First-principles data

At the r²SCAN+rVV10 level, one He atom on free-standing graphene with a four-atom hole (one C and its three neighbours) (at the transition state for passing through) shows a harmonic wavenumber of the guest with the sheet held still (highest mode) of 599 cm-1, a harmonic wavenumber of the guest with the sheet held still (2nd highest mode) of 594 cm-1 and an imaginary wavenumber along the path with the sheet held still of 267 cm-1.